Computed values

| compound | symmetry | system | method | remark | result |
|---|---|---|---|---|---|
| MgZnSi2N4 | No. 7 | carbon-on-nitrogen substitution (site 4 of 4), 1 of 16 replaced | PBEsol | - | lattice constant a 5.052 Å; lattice constant b 5.259 Å; lattice constant c 8.101 Å; mean distance from the doped site to its 2 nearest neighbours 1.815 Å; change in volume per atom 1.085 % |
| LiGaSe2 | R3m | (11-20) surface, 4.1 Å film | PBE | - | surface energy 0.17 J/m² |
| Al2Ti (111) | No. 225 | 10.7 Å thin film | vdW-DF-cx | doubtful: the cells may differ in a second way, such as a distortion that only some of them made, so their differences needn't come from the stated change | density of states within about 0.2 eV of the Fermi level 1.065 states/eV per atom |
| Ga4Se3S | Cm | sheet, 1 layer | PET-OMAD-S+D3(BJ) (machine-learned potential) | - | cleavage energy 0.47 J/m² |
| MgZn3O4 | P3m1 | (11-20) surface, 6.5 Å film | PBEsol | - | ionization potential 5.92 eV |
| Sn4SeS3 | No. 221 | - | PBEsol | - | formation energy -0.44 eV per atom |
| Ag2NiSn (100) | No. 129 | 4.2 Å thin film | PBEsol | - | surface energy 1.11 J/m² |
| InGaAlAs3 | No. 156 | - | PBEsol | - | lattice constant a 4.109 Å; lattice constant c 10.08 Å |
| MgCdI4 | No. 12 | - | rVV10 | - | calculated band gap 2.09 eV |
| ZrHfN2 | No. 187 | - | TPSS | - | calculated band gap 0.00 eV |
| CaHF | No. 216 | yttrium-on-calcium substitution, 1 of 8 replaced | WC | - | substitution energy 1.23 eV |
| In5GaSb6 | No. 8 | - | SevenNet-l3i5+D3(BJ) (machine-learned potential) | - | formation energy -0.04 eV per atom |
| IrNiSi2 | Pmc21 | - | PBE | - | volume 13.4 Å³ per atom |
| 2H-WSSe | - | - | LDA | - | mean electron effective mass 0.48 electron masses |
| CdZnO2 (11-20) | No. 156 | 6.8 Å thin film | SevenNet-0 (machine-learned potential) | - | surface energy 0.59 J/m² |
| tetragonal PbTiO3 | P4mm | neutral O vacancy (1-fold site), 30-atom cell, from the pure elements | PBE | doubtful: it includes the strain energy of another functional's geometry | formation energy 4.80 eV |